Simulation summary

Mg4RhNi (P4/mmm), (110) surface, 11.0 Å film; HSE06 (remark: doubtful: it includes the strain energy of another functional's geometry); γ_surf: 1.3 J/m²